| Formula | Symmetry | System | Method | Remark | Result |
|---|---|---|---|---|---|
| O added to a Si dangling bond backed by two C and one N, near the interface between nitrided SiO2 and the (11-20) face of 4H-SiC | - | 0.7 Å on the 4H-SiC side of interface 2 | hybrid DFT (HSE06) | one site in one model; this method missed its lab check | isotropic O-17 hyperfine coupling constant of the atom with the largest spin density, charge state 0 -34.9 MHz |
| (001)-oriented tetragonal P4mm PbTiO3 sandwiched between SrO-terminated SrRuO3(001) (bottom) and Au(001) (top), with the electrodes shorted | - | 17 cation planes ending in TiO2, cubic perovskite SrRuO3 and fcc Au electrodes coherently matched to the film, abrupt single-domain model, P pointing from the top interface toward the bottom, plane 1 next to the top interface | r2SCAN+rVV10 | not checked against measurements; the top electrode is strained by up to 5.7% | out-of-plane polar shift between the cation and anion sublattices at cation layer 1 0.25 Å; out-of-plane polar shift between the cation and anion sublattices at cation layer 2 0.23 Å; out-of-plane polar shift between the cation and anion sublattices at cation layer 3 0.25 Å; out-of-plane polar shift between the cation and anion sublattices at cation layer 4 0.28 Å; out-of-plane polar shift between the cation and anion sublattices at cation layer 5 0.23 Å; out-of-plane polar shift between the cation and anion sublattices at cation layer 6 0.28 Å |
| an extra H atom in amorphous TaC | - | in one cell, at the highest saddle of the easiest endless path, with nearby atoms C 1.41, Ta 1.94, Ta 1.95, Ta 2.36 Å away, without zero-point energy | RPBE on rescaled r2SCAN geometries | not checked against measurements; for H in metallic glasses such barriers are mostly above the measured ones; a learned potential made the glass | Ea for permeation from H2(g) per atom 1.14 eV; diffusion energy barrier 1.32 eV |
| a 4-atom Sb cluster on Rh(111) | - | unreacted with the surface | r2SCAN+rVV10 | this method missed its lab check; the program warned about an electronic state; the slab's magnetism may be an artefact | heaped or upright minus flat-lying energy difference 3.16 eV |
| dissociation of Si3H8* into SiH3SiH2* and SiH3* on the Si-terminated TaSi2(10-12) slab precovered by CH3 at 7.9 per nm² | - | simulation cell of 1.53 nm² in the surface plane | rev-vdW-DF2 | this method missed its lab check on clean surfaces' barriers; the surface itself rearranges; the layer rearranges into a higher form than its reference, and a lower one may exist; an adsorbed state may be short-lived; the layer has a lower arrangement that the search missed; counts from the reactant's rearranged layer; the top may be too high, as its layer is in a higher form than the reactant's; further bonds break past the saddle | reverse activation barrier from the separately adsorbed products 2.11 eV |
| hydroxylated α-Al2O3(0001) with a bridging OH density of 15.3 nm⁻² | - | band of the Mo-O stretch of O bonded to Al and Mo (one mode per cell) at the reacting site after the step O-MoF5* + H2O → O-MoF4(OH)* + HF (earlier: MoF6 binds at O-H and loses F as HF), lateral cell size 1.4 nm² | r2SCAN+rVV10 | not checked against measurements; the product may have lower forms | out-of-plane IR intensity per cell 150 km/mol |
| α-AlF3(01-12) at its fivefold site | - | ligand transfer F* + BCl3 → Cl* + BFCl2, which hands Cl to a top Al atom (originally bonded to 5 F), 1.92 nm² cell | r2SCAN+rVV10 | not checked against measurements | energy of the deepest well located, relative to the separated reactants -1.49 eV |
| α-cristobalite SiO2 (101) with silanol number αOH = 4.9 nm⁻² (single silanols) | - | O atom (in C3H9O5Si; bonded to O and C) of the adsorbed product of the step O-SiMe(OMe)2* + O3 → O-Si(OMe)2(OOOMe)* (earlier: SiMe(OMe)3 binds at O-H and loses OMe as MeOH), adsorbate coverage of 0.61 per nm² | PBEsol ΔSCF on r2SCAN+rVV10 geometries | its lab check passed, but had no case like this; the product may have lower forms; less sure, as electrons probably drifted into a level that the hole pulls down | O 1s core ionization energy (relative to the vacuum level of the surface with no adsorbate, calibrated using one experimental peak) 540.06 eV; O 1s binding energy shift relative to the substrate peak 2.12 eV |
| amorphous phase of In-Ga-Zn-O with 5:1:6 cation stoichiometry | - | O atom (neighbours Zn at 1.94 Å (which has 4 O), Zn at 1.96 Å (4 O), In at 2.10 Å (6 O); 3.28 Å from the defect) at an O vacancy holding one H (charge 0; as H on metal; the missing O was bonded to 2 In and 2 Zn; nearest metals In at 1.7 Å, In at 2.1 Å, Zn at 2.5 Å, Zn at 2.7 Å and Zn at 2.9 Å) | DFT (r2SCAN) | a learned potential made the glass; it may ionize in a larger cell; this form is never the stable one in HSE06 | s-orbital spin population in the atom's PAW sphere 0.004 electrons; p-orbital spin population in the atom's PAW sphere 0.043 electrons |
| hexagonal BN | - | Al atom occupying a B lattice site (Al_B), total spin moment of 0 μB in the 0 charge state and 1 μB in the -1 charge state | HISS | one charge is never the lowest (negative U); one vibration describes it poorly; such values missed their lab check | Huang–Rhys S of the final charge state 0 after a vertical transition at the geometry of charge state -1 71; accepting-mode phonon energy ħΩ for charge state 0, along the 0/-1 configuration coordinate 28 meV; accepting-mode phonon energy ħΩ for charge state -1, along the 0/-1 configuration coordinate 27 meV; emission FWHM at 0 K for hole capture in charge state -1 0.58 eV |
| thermal ALD of CuAl2 on Al/Cu-terminated θ-CuAl2(101) from Cu(hfac)(vtms), then AlCl3, then H2 | - | doses: 10 Pa for 2 s then 100 Pa for 10 s then 100 Pa for 10 s, with 5 s purges, hfac: hexafluoroacetylacetonate, vtms: vinyltrimethylsilane, SiC5H12 | a mean-field microkinetic model on optB88-vdW//rev-vdW-DF2 (worse than guessing on published processes) | this model missed its lab check; the precursor already loosens a ligand as it lands; the model has no sink for the precursor's carbon, so any that stays limits growth; saturation is unsure, as dense layers rebuild the surface; no growth of CuAl2, with solid C favoured; that may be false, as this functional puts deposition too far uphill; not yet steady | net growth per cycle (GPC) of Al at 200 °C -0.088 atoms/nm²; net growth per cycle (GPC) of Cu at 200 °C -0.011 atoms/nm² |
| OH-terminated m-HfO2(001) (7.6 bridging OH nm⁻²) | - | N atom (in C3H8HfN; bonded to 2 C and Hf) of the adsorbed product of the step O-H* + (O)2Hf(NEtMe)2* → (O)3Hf(NEtMe)* + HNEtMe (earlier: Hf(NEtMe)4 binds at O-H and loses NEtMe as HNEtMe, then the grafted group loses NEtMe as HNEtMe to another O-H), adsorbate coverage of 0.95 per nm² | r2SCAN on r2SCAN+rVV10 geometries | the product may have lower forms | ground-state partial charge on N from Bader analysis -1.33 e; QTAIM charge of N in the presence of the core hole, including the hole's charge -1.21 e; increase in the adsorbate's Bader electron population with the core hole (an overestimate of the charge transfer) 0.24 |
| NiSi | #62 | randomly placed Mo atoms on Ni sites, 6% of Ni sites, equivalent to 3.1 per 100 total lattice sites | LDA on PBEsol geometries | a cell changed shape, which a film might not allow | density of states at the Fermi level 0.30 states/(eV atom) |
| bare Ru(0001) | - | reaction AlHMe2 → AlMe2* + H* (dissociative adsorption), 1.01 nm² cell | rev-vdW-DF2//r2SCAN+rVV10 | not checked against measurements | reaction energy at the most stable site found, from separated reactants to product -2.84 eV |
| 4H-SiC | - | pair made of a native C interstitial and a Mg atom occupying a Si lattice site (C_i–Mg_Si), Si site with quasi-cubic stacking, spin magnetic moments of 0 μB in the +2 charge state and 1 μB in the +1 charge state, with the +1 state in a metastable atomic configuration | HSE06 + one-dimensional multiphonon theory | the same atoms are lower as another defect; such values missed their lab check badly, and real capture can be far faster | σp (direct multiphonon, 300 K, q = +1) 5.9e-19 cm²; σp (direct multiphonon, 150 K, q = +1) 7.7e-20 cm²; σp (direct multiphonon, 450 K, q = +1) 1.8e-18 cm²; direct multiphonon rate coefficient for hole capture at room temperature into the defect with initial charge q = +1 5.3e-12 cm³/s; Ea(σp) near 300 K, q = +1 before capture 0.07 eV |
| the gas-phase dissociative electron attachment e⁻ + Ru(CO)2(tBu-dad) → Ru(CO)2⁻ + tBu-dad | - | tBu-dad: 1,4-di-tert-butyl-1,4-diazabutadiene | PBE0-D3(BJ)//ωB97X-D3(BJ) | not checked against measurements; a ground state's spin is unsure | reaction threshold energy from thermochemistry at 0 K 1.59 eV |
| β-Ga2O3 | C2/m | Ca on Ga's site next to Ti on Ga's site, charge +1, spin 1/2, on the Ga site with 6 O at a mean 2.00 Å and the Ga site with 6 O at a mean 2.00 Å, about C1 symmetry, nucleus: Ga with 6 O at 1.94 to 2.08 Å, 4.39 Å from the atom with the most spin | hybrid DFT (HSE06) | the isotropic part lacks core polarization | Fermi contact term for ⁶⁹Ga -9.10 MHz; ⁶⁹Ga anisotropic hyperfine parameter b (A∥ = a + 2b) 0.75 MHz |
| bimolecular gas-phase exchange IrHF5 + AlH3 → IrH2F4 + AlH2F | - | - | transition-state theory with Eckart tunneling on CCSD(T)//ωB97X-D3(BJ) | not checked against measurements; in ωB97M-V at 300 °C it's limited by collisions, so only an upper bound; needs a change of spin, so may be far slower; overstated, as the saddle lies below the reactants; a path in another spin may be far faster; strong spin-orbit coupling is left out; its basis overbinds saddles with such heavy atoms, so the barrier is probably too low | log10 of the high-pressure-limit rate constant (cm³ molecule⁻¹ s⁻¹) at 100 °C on the quartet surface -9.4; log10 of the high-pressure-limit rate constant (cm³ molecule⁻¹ s⁻¹) at 200 °C on the quartet surface -9.3; log10 of the high-pressure-limit rate constant (cm³ molecule⁻¹ s⁻¹) at 300 °C on the quartet surface -9.3; log10 of the high-pressure-limit rate constant (cm³ molecule⁻¹ s⁻¹) at 400 °C on the quartet surface -9.2 |
| a shorted capacitor of polar (Pca21) Hf0.5Zr0.5O2 (111) between Pt(111) electrodes | - | 6 cation planes thick, ordered alloy, fcc Pt strained to fit the film, abrupt single-domain model, polarization counted from cubic fluorite, with 1/2 N added for each outermost cation at its top interface, at the bottom electrode | RPBE on r2SCAN+rVV10 geometries | the same calculation in r2SCAN+rVV10 missed its lab check; an electrode reconstructed; includes any change in the interface's bonding | ferroelectric modulation of the electron barrier height (polarisation away from minus towards the electrode) -0.02 eV |
| Mo-for-Al substitution at the Σ5 (210)[001] symmetric tilt grain boundary in RuAl of CsCl type | - | solute on the Al site 2.1 Å away from the interface plane, boundary area of 1.19 nm² per solute atom | DFT (r2SCAN) | not checked against measurements | segregation energy relative to a substitutional site in bulk RuAl (negative = favorable segregation) 0.46 eV |
| Si–H oxidation in Si(SiH3)3–H (Si model cluster) by HO2⁻(aq) | - | without extra explicit H₂O, c(etchant) = 1 mol/L, stepwise oxidation route | DLPNO-CCSD(T)/CBS//B3LYP-D4 plus ωB97M-V/SMD solvation | this method missed its lab check; with so few waters the separated reactants lie too high, so the etchant seems too reactive | Gibbs free energy of the reactant complex relative to the separated reactants at 25 °C 25.8 kJ mol⁻¹; Gibbs energy of the addition intermediate at 25 °C measured from the isolated reactants -2.0 kJ mol⁻¹; free energy of the second transition state (formation of the H-O bond with cleavage of the Si-H and O-O bonds) with respect to the isolated reactants at 25 °C 47.7 kJ mol⁻¹; G(product complex) − G(separated reactants) at 25 °C -431.1 kJ mol⁻¹ |
| rutile GeO2 | #136 | Cd atom occupying a Ge lattice site (Cd_Ge), charge 0, spin 1, about D2h symmetry, nucleus: O with 2 Ge at 1.84 Å and 1 Cd at 2.04 Å, 2.04 Å from the atom with the most spin, mean of 2 alike | DD-PBE0 on HSE06 geometries | - | isotropic hyperfine parameter a for ¹⁷O -31.5 MHz; ¹⁷O anisotropic HFCC A_aniso (A∥ = A_iso + 2A_aniso) -17.8 MHz; oxygen-17 quadrupole coupling constant (QCC) 9.08 MHz; ∫(ρ↑ − ρ↓) dV over the atom's Voronoi cell 0.202 electrons |
| TaN | #189 | Re_i diffusion | DFT (r2SCAN) | - | Bader charge on Re at the saddle point -0.12 e; transition-state rhenium magnetic moment 0 Bohr magnetons; relaxation volume at the saddle point 22.3 Å³; closest Re-N contact in the saddle-point configuration 1.99 Å; closest Re-Ta contact in the saddle-point configuration 2.21 Å |
| a-InZnO (In:Zn = 5:1) | - | O atom (bonded to 4 In; to 3 In without the defect; 3.94 Å from the defect) at an O vacancy (charge +2; the missing O was bonded to 4 In; nearest metals In at 2.1 Å, In at 2.4 Å, In at 2.6 Å, In at 3.1 Å and In at 3.1 Å) | HSE06 on r2SCAN geometries | such values missed their lab check; a learned potential made the glass | ¹⁷O C_Q -2.45 MHz |
| Pt3Ti(111) slab | #221 | L12 structure, 15.8 Å slab, relaxed in the 1×1 cell, cut between atomic planes 2.26 Å apart, with Pt and Ti outermost on both sides, for the outermost Pt atom | DFT (r2SCAN) | - | out-of-plane displacement Δz from the bulk site (positive outward) 0.01 Å; in-plane shift Δr∥ from the bulk lattice site 0.03 Å; Bader charge -0.60 e; shortest Pt-Ti interatomic distance 2.582 Å |
| InMe3 adsorbed on bare Ge(111), with adatoms and rest atoms (2×2) | - | molecular adsorption, coverage 0.60 nm⁻² | r2SCAN+rVV10 | this method missed its lab check; at best metastable, as a reacted form is lower in r2SCAN+rVV10 | adsorption energy, negative when adsorption is favourable -0.95 eV |
| cubic Y2O3 | Ia-3 | Ca on Y's site next to F on O's site, charge +1, spin 1/2, on the Y site with 6 O at a mean 2.28 Å, about C1 symmetry, nucleus: O with 4 Y at 2.22 to 2.38 Å, 2.97 Å from the atom with the most spin | hybrid DFT (HSE06) | - | oxygen-17 hyperfine interaction tensor eigenvalue closest to zero 0.55 MHz; oxygen-17 hyperfine interaction tensor eigenvalue with the middle absolute value 0.75 MHz; ¹⁷O A-tensor eigenvalue of largest magnitude -24.5 MHz; A_iso^core(¹⁷O) 7.07 MHz |
| Ir | #225 | cleavage through a sheet of Hf on Ir sites in the (111) plane, hafnium sheet concentration 3.91/nm², equivalent to 1 in every 4 primitive planar cells, neutral supercell, split at an interlayer distance of 2.22 Å | r2SCAN+rVV10 on r2SCAN geometries | the same calculation in r2SCAN missed its lab check | change in relaxed ideal work of fracture per Hf atom (energy at the new surface minus that in the bulk, negative if embrittling) -0.12 eV; relative change in relaxed cleavage energy compared with the pristine crystal -1.3 % |
| O2 adsorbed on Cu(100), with half a layer of Cl in fourfold hollows (c(2×2)) | - | coverage 0.99 per nm², intact | rev-vdW-DF2 | not checked against measurements | adsorption energy, negative when adsorption is favourable -0.10 eV |
| amorphous phase of In-Ga-Zn-O with 3:1:2 cation stoichiometry | - | O atom (bonded to 1 In, 1 Ga and 1 Zn; 3.33 Å from the defect) at interstitial H (charge -1; as H on metal; nearest metals Ga at 1.7 Å, In at 1.9 Å, In at 2.3 Å, Zn at 3.2 Å and Ga at 3.5 Å) | LAK on r2SCAN geometries | such values missed their lab check; a learned potential made the glass; usually not the lowest form at this charge | ¹⁷O C_Q 3.32 MHz |
| amorphous phase of In-Ga-Zn-O with 10:1:1 cation stoichiometry | - | O atom (neighbours Ga at 1.88 Å (which has 4 O), In at 2.17 Å (5 O), Zn at 2.25 Å (4 O), In at 2.33 Å (6 O); 2.38 Å from the defect) at an O vacancy holding one H (charge +1; as H on metal; the missing O was bonded to 2 Ga and 1 Zn; nearest metals Ga at 1.8 Å, Zn at 1.9 Å, Ga at 2.8 Å, Ga at 3.2 Å and In at 3.5 Å) | DFT (r2SCAN) | not checked against measurements; a learned potential made the glass; without the cell's charged background, about 0.2 eV higher per unit of positive charge; with the core hole its sign may differ | initial-state O 1s core-level binding energy shift relative to the O average in the defect-free film 0.65 eV; initial-state O 1s core-level shift (CLS) from the same atom's binding energy in the pristine structure 0.43 eV |
| H-terminated Si(100)-(2×1) with one H per dimer atom | - | reaction Si-H* + Al2Me6 → Si-Al2Me5* + CH4 (ligand exchange on a hydrogen-ended surface), periodic cell with a 1.18 nm² cross section | r2SCAN+rVV10 | its k-points omit Γ, so the gap may be too wide | E_LUMO − E_vac of the slab after reaction, with any gaseous byproduct removed -3.21 eV |